DFT results

- bare Mo(110), surface Mo atom (bonded to 10 Mo, and to F of the adsorbate; level with the adsorbate-free surface's top heavy atom; one of 2 alike) beside intact adsorbed hexafluorobutadiene, coverage 0.89 per nm²: RPBE ΔSCF on r²SCAN+rVV10 geometries (remark: its lab check passed, but had no case like this; at best metastable, as a reacted form is lower) core-level Mo 3d5/2 binding energy (from the Fermi level, calibrated to one measured line) 227.76 eV, core-level Mo 3d5/2 binding-energy shift (relative to the substrate's own line) -0.13 eV